Cs2CeAc2S6 (space group C2/m); r2SCAN+rVV10 shifted to the HSE06 gap; refractive index at 589 nm normal to the ab plane 2.07; real part of the refractive index for E ∥ a at 589 nm 2.28; b-axis refractive index at 589 nm 2.29
KUNbO6 (space group Pnma); r2SCAN shifted to the HSE06 gap; real part of the refractive index for E ∥ a at 589 nm 2.06; b-axis refractive index at 589 nm 2.10; index of refraction for c-polarized light (589 nm) 2.11
BaBi4Ti4O15 (space group I4/mmm); r2SCAN shifted to the HSE06 gap; n⊥c (λ = 589 nm) 2.57; index of refraction for c-polarized light (589 nm) 2.53
Bi4GeS7 (space group P-3m1); r2SCAN shifted to the HSE06 gap+SOC; n⊥c (λ = 589 nm) 4.81; index of refraction for c-polarized light (589 nm) 4.33
MgIn4S7 (space group P-3m1); r2SCAN+rVV10 shifted to the HSE06 gap; n⊥c (λ = 589 nm) 2.86; index of refraction for c-polarized light (589 nm) 3.04
SbICl4 (space group P1); r2SCAN+rVV10 shifted to the HSE06 gap; n (λ = 589 nm, E at 3° to a) 1.31; refractive index at 589 nm at 42° to the c axis 1.84; index of refraction at 52° to the b-axis for a wavelength of 589 nm 1.90
Cs2Sr2BiAs (space group P4mm); r2SCAN shifted to the HSE06 gap+SOC; n⊥c (λ = 589 nm) 3.10; index of refraction for c-polarized light (589 nm) 3.31
Rb6AmO6 (space group R-3); r2SCAN shifted to the HSE06 gap; n⊥c (λ = 589 nm) 1.97; index of refraction for c-polarized light (589 nm) 1.90
LiAcCd2O4 (space group Cmcm); r2SCAN shifted to the HSE06 gap; real part of the refractive index for E ∥ a at 589 nm 2.19; b-axis refractive index at 589 nm 2.12; index of refraction for c-polarized light (589 nm) 2.14
BaSrLaBiO6 (space group P222); r2SCAN shifted to the HSE06 gap; real part of the refractive index for E ∥ a at 589 nm 2.07; b-axis refractive index at 589 nm 2.07; index of refraction for c-polarized light (589 nm) 2.06
Li4BeO3 (space group Cc); r2SCAN shifted to the HSE06 gap; b-axis refractive index at 589 nm 1.62; n (λ = 589 nm, E at 7° to a) 1.63; n (λ = 589 nm, E nearly ⊥ ab) 1.65
MgMnSe2 (space group Pna2_1); r2SCAN+rVV10 shifted to the HSE06 gap; real part of the refractive index for E ∥ a at 589 nm 2.35; b-axis refractive index at 589 nm 2.33; index of refraction for c-polarized light (589 nm) 2.37
C15H12ClNO5 (space group P-1); r2SCAN+rVV10 shifted to the HSE06 gap; refractive index at 589 nm at 40° to the c axis 1.52; n (λ = 589 nm, E at 35° to a) 1.99; refractive index at 589 nm at 50° to the c axis 2.05
C7H5Cl2NO2 (space group P2_12_12_1); r2SCAN+rVV10 shifted to the HSE06 gap; real part of the refractive index for E ∥ a at 589 nm 1.81; b-axis refractive index at 589 nm 1.86; index of refraction for c-polarized light (589 nm) 1.86
Ag2SiS3 (space group Cmc2_1); r2SCAN shifted to the HSE06 gap; real part of the refractive index for E ∥ a at 589 nm 2.57; b-axis refractive index at 589 nm 2.58; index of refraction for c-polarized light (589 nm) 2.61
LiTaTe3O12 (space group P1); r2SCAN shifted to the HSE06 gap; n (λ = 589 nm, E at 32° to a) 2.08; refractive index at 589 nm at 43° to the c axis 2.09; index of refraction at 41° to the b-axis for a wavelength of 589 nm 2.11
diamminedichloronickel(II) (space group C2/m); r2SCAN+U+rVV10 shifted to the HSE06 gap; n (λ = 589 nm, E at 8° to a) 1.70; b-axis refractive index at 589 nm 1.77; n (λ = 589 nm, E nearly ⊥ ab) 1.79
Li2CeNpS4 (space group P2/m); r2SCAN shifted to the HSE06 gap; refractive index at 589 nm nearly parallel to a* 2.48; b-axis refractive index at 589 nm 2.88; refractive index at 589 nm at 4° to the c axis 3.17
LiPbScO4 (space group Imma); r2SCAN shifted to the HSE06 gap; real part of the refractive index for E ∥ a at 589 nm 2.10; b-axis refractive index at 589 nm 2.11; index of refraction for c-polarized light (589 nm) 2.13
BiInSeS2 (space group P2_1/m); r2SCAN+rVV10 shifted to the HSE06 gap; real part of the refractive index for E ∥ a at 589 nm 3.39; refractive index at 589 nm normal to the ab plane 3.92; b-axis refractive index at 589 nm 3.92
RbSnBr2Cl (space group I4/mcm); r2SCAN+rVV10 shifted to the HSE06 gap; n⊥c (λ = 589 nm) 2.54; index of refraction for c-polarized light (589 nm) 2.40
CsPaMoO6 (space group Imma); r2SCAN shifted to the HSE06 gap; real part of the refractive index for E ∥ a at 589 nm 2.33; b-axis refractive index at 589 nm 2.29; index of refraction for c-polarized light (589 nm) 2.30
SrPt(SO4)2 (space group C2/m); r2SCAN shifted to the HSE06 gap; refractive index at 589 nm nearly parallel to a* 1.65; b-axis refractive index at 589 nm 1.73; refractive index at 589 nm at 10° to the c axis 1.76
PaOSeI (space group R3m); r2SCAN+rVV10 shifted to the HSE06 gap; n⊥c (λ = 589 nm) 3.65; index of refraction for c-polarized light (589 nm) 3.74
AcNpN2I (space group P2_1/m); r2SCAN+rVV10 shifted to the HSE06 gap; n (λ = 589 nm, E at 45° to a) 2.41; b-axis refractive index at 589 nm 3.16; refractive index at 589 nm at 29° to the c axis 3.16
SrTiSi2O7 (space group C2); r2SCAN shifted to the HSE06 gap; n (λ = 589 nm, E nearly ⊥ ab) 1.87; b-axis refractive index at 589 nm 1.88; n (λ = 589 nm, E at 3° to a) 1.91
CaNpTcO6 (space group P-31c); r2SCAN shifted to the HSE06 gap; n⊥c (λ = 589 nm) 2.72; index of refraction for c-polarized light (589 nm) 2.09
PbAl2Si2O8 (space group C2/c); r2SCAN shifted to the HSE06 gap; n (λ = 589 nm, E at 21° to a) 1.69; b-axis refractive index at 589 nm 1.70; refractive index at 589 nm at 10° to the c axis 1.71
Ba3HfF10 (space group Cmcm); r2SCAN shifted to the HSE06 gap; real part of the refractive index for E ∥ a at 589 nm 1.56; b-axis refractive index at 589 nm 1.54; index of refraction for c-polarized light (589 nm) 1.56
NaIrCl4 (space group C2/m); r2SCAN+rVV10 shifted to the HSE06 gap; n (λ = 589 nm, E at 35° to a) 1.97; refractive index at 589 nm at 48° to the c axis 2.06; b-axis refractive index at 589 nm 2.16
PaIBr6 (space group C2/m); r2SCAN+rVV10 shifted to the HSE06 gap; n (λ = 589 nm, E at 10° to a) 1.91; b-axis refractive index at 589 nm 1.99; n (λ = 589 nm, E nearly ⊥ ab) 2.62
Cu3Mo2O10 (space group P2_1/c); r2SCAN shifted to the HSE06 gap; refractive index at 589 nm at 22° to the c axis 2.19; b-axis refractive index at 589 nm 2.41; n (λ = 589 nm, E at 20° to a) 2.51